pentaerythritol (C$_5$H$_{12}$O$_4$) by r²SCAN+rVV10 shifted to the HSE06 gap -> long-wavelength index of refraction 1.57, electronic dielectric constant 2.48, real refractive index (589 nm) 1.58, optical birefringence (λ → ∞) 0.026, birefringence (λ = 589 nm) 0.025, Abbe number 80
SrSc4Cu5 [P4/mmm] by DFT (r2SCAN) -> V$_{zz}$ at the Sr nucleus -10.3 ×10²¹ V/m², asymmetry parameter of the electric field gradient at Sr 0.00, unsigned quadrupole coupling constant (QCC) of Sr 76.1 MHz, highest Sr NQR frequency 12.7 MHz
CoNi$_6$W$_2$ [C2/m] by DFT (r2SCAN) -> magnetic moment per atom 0.00 μB per atom
AgCu$_6$Sn [P$\bar{6}$m2] by DFT (r2SCAN) -> reflectivity at 450 nm 60 %, reflectivity at 550 nm 66 %, reflectivity at 633 nm 80 %, reflectivity at 650 nm 81 %
Hf2NiZn [P4/mmm] by DFT (r2SCAN) -> N(E$_F$) 0.68 per eV per atom
Y3Mg2AgAu2In [Amm2] by DFT (r2SCAN) -> nearest-neighbour Mg–Ag distance 2.75 Å, nearest-neighbour Ag–In distance 2.84 Å, nearest-neighbour Mg–Au distance 2.91 Å, nearest-neighbour Y–Au distance 3.03 Å
Np$_3$S$_8$Th$_5$ [R$\bar{3}$m] by DFT (r2SCAN) -> E$_f$ -2.05 eV/atom
Co$_4$V$_3$Zn [P4/mmm] by DFT (r2SCAN) -> magnetization 0.61 T, Fermi-level spin polarization 95 %
C$_{16}$H$_{30}$NiO$_6$ [P$\bar{1}$] by r²SCAN+rVV10 -> nearest-neighbour H–O distance 0.99 Å, nearest-neighbour H–C distance 1.09 Å, nearest-neighbour C–O distance 1.27 Å, nearest-neighbour spacing d(C–C) 1.41 Å, nearest-neighbour Ni–O distance 1.99 Å
B$_4$MgO$_7$ [Cmcm] by r²SCAN with spin–orbit coupling -> energy separation of the spin-split valence bands 0.00 meV, linear-in-k valence-band spin-splitting parameter 0.00 eV Å, spin splitting Δ$_{CB}$ 0.00 meV, spin-splitting parameter α of the conduction band 0.00 eV Å
As$_2$Rb$_4$S$_5$ [Cm] by r²SCAN+rVV10 -> hole mass along an axis tilted 4° from [101] 3.0 m0, hole mass along an axis tilted 14° from [10$\bar{1}$] 5.0 m0, m$_h$* (∥ b) 5.1 m0
Al$_2$Pt$_2$Y [P4/nmm] by DFT (r2SCAN) -> ε$_2$^inter(0.5 eV) 96, ε$_2$^inter(0.75 eV) 55, ε$_2$^inter(1 eV) 38, ε$_2$^inter(1.25 eV) 28, ε$_2$^inter(1.5 eV) 23, ε$_2$^inter(2 eV) 13